r²SCAN+SOC gives InGa3BP5 (space group No. 160) (remark: doubtful: it includes the strain energy of another functional's geometry) an E_form of -0.28 eV/atom.
vdW-DF3-opt2 predicts that BaIrRhGa5 (space group No. 12) (remark: doubtful: it includes the strain energy of another functional's geometry) has an E_form of -0.52 eV/atom.
SevenNet-l3i5 (machine-learned potential) gives Mn3VCr3Ru (space group No. 47) an E_form of -0.04 eV/atom.
DFT-r2SCAN predicts that YScPd (space group No. 62) has an E_form of -0.68 eV/atom.
optB86b-vdW gives Au6CuSn12 (space group No. 148) (remark: doubtful: it includes the strain energy of another functional's geometry) an E_form of -0.11 eV/atom.
DFT-HSE06 predicts that NiAu2Zn (space group No. 99) (remark: doubtful: it includes the strain energy of another functional's geometry) has an E_form of -0.09 eV/atom.
HSE06+D3(BJ) gives TiSn2S2SeTe3 (space group No. 1) (remark: doubtful: it includes the strain energy of another functional's geometry) an E_form of -0.50 eV/atom.
DFT-HSE06 gives Ba6ZnHg2In3 (space group No. 71) an E_form of -0.44 eV/atom.
MS-PBEl predicts that ZrRhAl5 (space group P4/mmm) (remark: doubtful: it includes the strain energy of another functional's geometry) has an E_form of -0.65 eV/atom.
DFT-HSE06 predicts that FrK2Ag3Bi2 (space group No. 166) has an E_form of -0.33 eV/atom.
DFT (LDA) predicts that Li2TiN2 (space group No. 164) (remark: doubtful: it includes the strain energy of another functional's geometry) has an E_form of -1.37 eV/atom.
DFT-PBEsol gives Ru2PtAg (space group R3m) an E_form of 0.11 eV/atom.
PET-OMAD-S (machine-learned potential) predicts that Zr3Ti3GeSi2 (space group No. 189) has an E_form of -0.82 eV/atom.
r²SCAN+D4 predicts that CdHgSeTe (space group Cm) has an E_form of -0.40 eV/atom.
HSE06+D3(BJ) gives a two-dimensional crystal of NbSn2S6 (space group No. 12) (1 layer) (remark: doubtful: it includes the strain energy of another functional's geometry) an E_form of -0.62 eV/atom.
DFT-r2SCAN predicts that CdHgZn6TeSe7 (space group Cm) has an E_form of -0.69 eV/atom.
r²SCAN+rVV10 gives AlGaTe5 (space group No. 36) an E_form of -0.33 eV/atom.
DFT-r2SCAN gives InSb3Se6 (space group No. 11) (remark: doubtful: it includes the strain energy of another functional's geometry) an E_form of -0.36 eV/atom.
DFT-r2SCAN predicts that Ir2RhCo3 (space group No. 156) has an E_form of 0.06 eV/atom.
MACE-MPA-0 (machine-learned potential) gives In3GaAl4SbAs7 (space group No. 6) an E_form of -0.30 eV/atom.
DFT-HSE06 predicts that Y3Ir2In4 (space group No. 174) has an E_form of -0.79 eV/atom.
BLYP gives ScAgHfSe4 (space group No. 74) an E_form of -1.34 eV/atom.
DFT (LDA) gives La2Zn6Ge3 (space group No. 189) (remark: doubtful: it includes the strain energy of another functional's geometry) an E_form of -0.45 eV/atom.
DFT (LDA) predicts that Ca2Zn7Ga (space group No. 115) has an E_form of -0.28 eV/atom.